According to DFT-r2SCAN, a triclinic Ni4Pt7(100) slab in P-1, triclinic (13.6 Å slab) (remark: doubtful) has a workfunction of 5.13 eV.

According to DFT-PBEsol, a hexagonal FeTaGe(10-10) slab in P-62m, hexagonal (10.7 Å slab) has a density of states within about 0.2 eV of the Fermi energy of 0.681 states/eV per atom, a DOS spin polarization near E_F of -23.01 % and a maximum local spin moment of 2.351 Bohr magnetons.

According to DFT-r2SCAN, a monoclinic Ba2GeNAs(010) slab in P2_1/m, monoclinic (10.4 Å slab) has an IP of 2.90 eV.

At the SevenNet-0 (machine-learned potential) level, neutral germanium on the silicon site (Ge_Si) (site 2 of 2) in monoclinic Ge5Si2C in Cm, monoclinic (32 atoms per supercell, pure elements as reference) shows an E_f of 0.02 eV.

According to DFT (LDA), a tetragonal Al2MgGeN4(100) slab in I-42m, tetragonal (4.5 Å slab) (remark: doubtful: it includes the strain energy of another functional's geometry) has a surface energy of 3.69 J m-2.

According to DFT-PBEsol, a neutral titanium monovacancy (V_Ti) (3-fold site) in rhombohedral Ti8CN4 in R-3m, rhombohedral (26 atoms per supercell, pure elements as reference) has an E_f of 3.16 eV.

According to HISS, the (100) surface of Y2GaSi2 in Immm (8.0 Å film) has a density of states within about 0.2 eV of the Fermi energy of 0.349 states/eV per atom.

According to SevenNet-0 (machine-learned potential), an indium substitutional on aluminum (In_Al) (5-fold site) in tetragonal Al3LaSi in I4mm, tetragonal (substitution level 1/15) has a substitution energy of 0.44 eV.